Simulation summary

Ba4Ir3TaO12 in R-3m was studied in r2SCAN meta-GGA, where its mean on site force constant (Ba) equals 89 N/m, its mean on site force constant (Ir) equals 623 N/m, its mean on site force constant (Ta) equals 456 N/m and its mean on site force constant (O) equals 201 N/m.